DFT results

1. CaLa3O4Se3 (Amm2), (013) surface, ending in O over O and Se: r2SCAN E_vac − E_F 4.20 eV
2. Ga3NbZr4(110) (I4/mcm, #140), Nb2Ga2-terminated, with 2 Zr beneath and, on the other side, terminated by 2 Zr, with Ga beneath: r2SCAN mean E_surf 1.89 J/m2, mean direction-averaged surface stress (tensile positive) 1.8 N/m
3. RhMn3N antiperovskite(110), terminated by half a plane of Mn, with MnRhN beneath: r2SCAN mean of the two principal surface stresses (tension positive) 1.4 N/m
4. bixbyite indium(III) oxide, Zn_In-V_In associate: r2SCAN (remark: the host may rearrange around Zn_In–v_In(+2); the host may rearrange around Zn_In–v_In(+1)) trap level E_t − E_v (+1/+2) -0.16 eV